| Crystal | Space group | Case | Method | θ_D from elastic constants [K] |
|---|---|---|---|---|
| Mo2W2Ir2PtAg | Pmm2, No. 25 | 1 + 1 superlattice | SevenNet-0 (machine-learned potential) | 252.7 |
| Mg2Cd2Hg2S4TeSe | Cm, No. 8 | 1 + 1 superlattice | PET-OMat-S (machine-learned potential) | 192.2 |
| Zn2Hg4TeSSe4 | Cm | 1 + 1 superlattice | MACE-MPA-0 (machine-learned potential) | 162.4 |
| ordered SrNiCuSi0.5Ge0.5 | P3m1, No. 156 | 1 + 1 superlattice | PET-OMat-S (machine-learned potential) | 288.4 |
| WPtPd | Imm2 | - | MACE-MPA-0 (machine-learned potential) | 367.0 |
| ordered Cs0.5K0.5BaSb | P-6m2, No. 187 | 2 + 2 superlattice | PBEsol | 171.6 |
| Hf2CoPd | Amm2, No. 38 | - | PET-OMat-S (machine-learned potential) | 224.6 |
| WBC | P2/c, No. 13 | 2 + 2 superlattice | PBEsol | 662.1 |
| AgGa3AsPSe2 | Pmm2, No. 25 | 1 + 1 superlattice | PET-MAD-S 1.6 (machine-learned potential) | 267.5 |
| CuHg2GaSe2S2 | Fmm2 | 1 + 1 superlattice | SevenNet-0 (machine-learned potential) | 173.4 |
| MgCu2SnSe2S2 | P2 | 1 + 1 superlattice | MACE-MPA-0 (machine-learned potential) | 248.4 |
| Ir4CoPtNi2 | P-4m2, No. 115 | 1 + 1 superlattice | PBEsol | 424.9 |